First-principles data

According to r2SCAN+U+rVV10, TlCoSbCl$_6$ (#149) has a magnitude of the spin contribution to the cobalt magnetic moment in the presence of SOC of 2.68 Bohr magnetons and a net spin moment with SOC of 3.00 μB per formula unit.

At the r2SCAN+U+rVV10 level, Cs2CoI4 (Pnma) shows a magnitude of the spin contribution to the cobalt magnetic moment in the presence of SOC of 2.57 Bohr magnetons.

According to r2SCAN+rVV10, Hf$_4$Fe$_2$Bi$_5$ (#10) has a magnitude of the spin contribution to the iron magnetic moment in the presence of SOC of 1.50 Bohr magnetons.

According to r2SCAN meta-GGA, BaPtRuO$_6$ (#149) has a magnitude of the spin contribution to the ruthenium magnetic moment in the presence of SOC of 1.17 Bohr magnetons and a net spin moment with SOC of 2.02 μB per formula unit.

According to r2SCAN+rVV10, Ca$_3$PuBr$_8$ (#166) has a magnitude of the spin contribution to the plutonium magnetic moment in the presence of SOC of 5.34 Bohr magnetons and a net spin moment with SOC of 5.86 μB per formula unit.

At the r2SCAN meta-GGA level, Ni$_6$ZnSn (#187) shows a magnitude of the spin contribution to the nickel magnetic moment in the presence of SOC of 0.38 Bohr magnetons.

According to r2SCAN+rVV10, Mn$_2$Te$_3$Se (#6) has a magnitude of the spin contribution to the manganese magnetic moment in the presence of SOC of 3.56 Bohr magnetons, a magnitude of the spin contribution to the tellurium magnetic moment in the presence of SOC of 0.22 Bohr magnetons and a net spin moment with SOC of 6.31 μB per formula unit.

According to r2SCAN meta-GGA, Sr2ZnIrO6 (P-1, No. 2) has a magnitude of the spin contribution to the iridium magnetic moment in the presence of SOC of 1.07 Bohr magnetons and a magnitude of the spin contribution to the oxygen magnetic moment in the presence of SOC of 0.16 Bohr magnetons.

At the r2SCAN+rVV10 level, Cu$_2$TaS$_4$ (#111) shows a magnitude of the spin contribution to the copper magnetic moment in the presence of SOC of 0.17 Bohr magnetons and a net spin moment with SOC of 0.90 μB per formula unit.

At the r2SCAN+U+rVV10 level, Hg3VS2F6 (C2/m) shows a magnitude of the spin contribution to the vanadium magnetic moment in the presence of SOC of 0.77 Bohr magnetons and a net spin moment with SOC of 1.00 μB per formula unit.

According to r2SCAN meta-GGA, HgSbF$_6$ (#132) has a magnitude of the spin contribution to the mercury magnetic moment in the presence of SOC of 0.28 Bohr magnetons.

According to r2SCAN meta-GGA, CoPd12Sn3 (P4/mmm) has a magnitude of the spin contribution to the cobalt magnetic moment in the presence of SOC of 2.40 Bohr magnetons and a net spin moment with SOC of 3.40 μB per formula unit.

According to r2SCAN+U, Ba4NpHf3O12 (Im-3m) has a magnitude of the spin contribution to the neptunium magnetic moment in the presence of SOC of 2.42 Bohr magnetons.

At the r2SCAN meta-GGA level, ReTc2Se4 (P1) shows a magnitude of the spin contribution to the technetium magnetic moment in the presence of SOC of 0.35 Bohr magnetons and a net spin moment with SOC of 0.96 μB per formula unit.

At the r2SCAN+rVV10 level, KSr2NpBr8 (P2/m) shows a magnitude of the spin contribution to the neptunium magnetic moment in the presence of SOC of 3.63 Bohr magnetons and a net spin moment with SOC of 3.88 μB per formula unit.

At the r2SCAN+U level, Co3SnO8 (P63mc) shows a magnitude of the spin contribution to the cobalt magnetic moment in the presence of SOC of 0.94 Bohr magnetons and a net spin moment with SOC of 3.00 μB per formula unit.

At the r2SCAN meta-GGA level, CuU$_2$Si$_2$O$_{10}$(OH)$_2$·6H$_2$O (#2) shows a magnitude of the spin contribution to the copper magnetic moment in the presence of SOC of 0.73 Bohr magnetons and a net spin moment with SOC of 1.00 μB per formula unit.

At the r2SCAN+rVV10 level, Ba2AgNpSe5 (Cmc21) shows a magnitude of the spin contribution to the neptunium magnetic moment in the presence of SOC of 2.58 Bohr magnetons.

According to r2SCAN+U, Na$_2$HgMnCl$_6$ (#14) has a magnitude of the spin contribution to the manganese magnetic moment in the presence of SOC of 4.47 Bohr magnetons.

At the r2SCAN meta-GGA level, TiTaZn$_4$ (#47) shows a magnitude of the spin contribution to the titanium magnetic moment in the presence of SOC of 0.43 Bohr magnetons.

According to r2SCAN+U, AgCu2SnF8 (C2/m) has a magnitude of the spin contribution to the copper magnetic moment in the presence of SOC of 0.42 Bohr magnetons and a net spin moment with SOC of 0.99 μB per formula unit.

At the r2SCAN meta-GGA level, Pd$_9$Pt$_2$Au (#123) shows a magnitude of the spin contribution to the palladium magnetic moment in the presence of SOC of 0.21 Bohr magnetons, a magnitude of the spin contribution to the platinum magnetic moment in the presence of SOC of 0.21 Bohr magnetons and a net spin moment with SOC of 2.24 μB per formula unit.

At the r2SCAN meta-GGA level, Li$_3$Mg$_2$OsO$_6$ (#12) shows a magnitude of the spin contribution to the osmium magnetic moment in the presence of SOC of 1.37 Bohr magnetons.

According to r2SCAN+U+rVV10, MnPuCl$_6$ (#12) has a magnitude of the spin contribution to the manganese magnetic moment in the presence of SOC of 4.45 Bohr magnetons and a magnitude of the spin contribution to the plutonium magnetic moment in the presence of SOC of 3.70 Bohr magnetons.